Q: What does r²SCAN give for a Ga atom (bonded to 5 O; 3.58 Å from the defect) at an O vacancy holding one H (charge -1; as H on metal; the missing O was bonded to 3 Ga; nearest metals Ga at 1.3 Å, Ga at 1.6 Å, Ga at 2.6 Å, Ga at 3.5 Å and Ga at 3.5 Å) in amorphous Ga2O3 (remark: such values missed their lab check; a learned potential made the glass; metals trap two of the electrons, and in HSE06 such forms are almost never as stable as charge +1)?
A: The NQCC C_Q for Ga-71 is -11.2 MHz and the EFG tensor asymmetry is 0.64.

Task: estimate the r2SCAN+rVV10 result for atomic H adsorbed on α-cristobalite SiO2(101) with 4.9 Si-H per nm² (coverage 0.61 per nm², reacted: H2 (with H from the surface, unbound)) (remark: not checked against measurements; other products may be lower).
Answer: reactive adsorption energy E_ads vs. gas-phase adsorbate (more negative = stronger binding) -0.46 eV

Q: What does r2SCAN+rVV10 give for BH3 adsorbed on amorphous HfO2 with 6.7 OH per nm² (coverage 0.84 per nm², intact) (remark: one small patch, and a learned potential made the glass)?
A: The adsorbate charge state from Bader charge analysis (net charge, electron gain negative) is 0.05 e and the E_vac(after adsorption) − E_vac(before adsorption) is 0.20 eV.

Q: What does rev-vdW-DF2 give for the (101) surface of Rh2Si (Pnma) (outer planes as cut: Rh/Rh/Si/Rh at depths of 0.0/0.2/0.5/0.8 Å, axes: 5.5 × 3.9 × 7.4 Å) (remark: not checked against measurements)?
A: The specific surface energy (at mid-range chemical potentials) is 2.75 J/m2, the specific surface energy (Si-poor limit) is 2.65 J/m2 and the specific surface energy (Si-rich limit) is 2.86 J/m2.

Task: estimate the r²SCAN result for an O atom (bonded to 1 In, 1 Ga and 1 Zn; 2.11 Å from the defect) at interstitial H (charge -1; as a hydroxyl; nearest metals Zn at 2.4 Å, Zn at 2.5 Å, In at 2.8 Å, In at 2.9 Å and In at 2.9 Å) in amorphous indium gallium zinc oxide with an atomic ratio of In:Ga:Zn = 2:2:1 (remark: such values missed their lab check; a learned potential made the glass; metals trap two of the electrons, and in HSE06 such forms are almost never as stable as charge +1; includes a lasting rearrangement of the glass).
Answer: ¹⁷O NMR quadrupolar coupling parameter C_Q 5.12 MHz and EFG tensor asymmetry 0.17

Task: estimate the PBE0-D3(BJ) result for the gas-phase reaction GaPhCl2 → GaCl2 + Ph.
Answer: d(Ga-C) to the leaving ligand in the reactant 1.916 Å, total Wiberg-Mayer bond order to the dissociating ligand 0.88, relaxed force constant of the bond that breaks 273 N/m, total Bader charge of the departing ligand in the reactant complex -0.31 e and unrelaxed electronic dissociation energy 366 kJ mol⁻¹

Q: What does scalar-relativistic PBE0 give for an isolated neutral Si–Xe atom pair (lowest electronic state found, head-on collision, by centre-of-mass energy) (remark: not checked against measurements)?
A: The classical turning point at 1000 eV is 0.565 Å and the classical turning point at 3000 eV is 0.378 Å.

Task: estimate the rev-vdW-DF2 result for the AbC/AcB structure of antiparallel (AP) bilayer SnSe2 (at -4% biaxial strain, sites lettered from the bottom, anions in capitals) (remark: not checked against measurements).
Answer: valence band maximum with respect to the top-surface vacuum level -5.660 eV and conduction band minimum relative to the top vacuum level -5.347 eV

Q: What does PBEsol (partly with r2SCAN force constants) + T-matrix and Boltzmann transport give for a F substitutional on As (F_As) in cubic AlAs (charge +2, F relaxed off the site, no free-carrier scattering) (remark: the same calculation in r2SCAN missed its lab check on dopants that give free carriers; the defect's scattering is probably a little low)?
A: The lattice thermal conductivity at 300 K for a defect concentration of 1 × 10¹⁷ cm⁻³ is 70.2 W/(m·K), the lattice thermal conductivity (LTC) with 1 × 10^18 defects/cm^3 at T = 300 K is 67.5 W/(m·K), the phonon thermal conductivity at 300 K and a defect density of 1 × 10¹⁹ cm⁻³ is 51.0 W/(m·K), the κL at 300 K with 1 × 10²⁰ defects/cm³ is 21.5 W/(m·K) and the lattice thermal conductivity (LTC) with 1 × 10^21 defects/cm^3 at T = 300 K is 7.05 W/(m·K).

Task: estimate the r²SCAN result for Cl on Y's site in Al2Y (Fd-3m) (remark: not checked against measurements).
Answer: formation energy relative to the most stable Cl site in the extreme Al-rich limit, where a native defect has zero formation energy 0.00 eV, formation energy relative to the most stable Cl site in the extreme Y-rich limit, where a native defect has zero formation energy 1.89 eV and ΔEf relative to the most stable Cl site (midpoint chemical potentials) 0.00 eV

Q: What does HSE06 on r2SCAN geometries give for a Zn atom (bonded to 4 O at 1.89 to 2.13 Å) in amorphous indium gallium zinc oxide with an atomic ratio of In:Ga:Zn = 1:1:4 (defect-free, quenched sample 1) (remark: such values missed their lab check; a learned potential made the glass; the sign means little, as η is near 1)?
A: The zinc-67 quadrupolar coupling C_Q is -24.8 MHz.

Task: estimate the HSE06-D3(BJ)//r2SCAN+rVV10 result for the reaction NH2(g) + H* → NH3(g) (abstraction by a radical) at a surface Si atom on H-covered 4H-SiC(11-20) (1.07 nm² cell) (remark: r2SCAN+rVV10 missed its lab check on barriers; no saddle was found).
Answer: energetic span of the reaction path, desorption included (largest rise from any state to a later one) 0.23 eV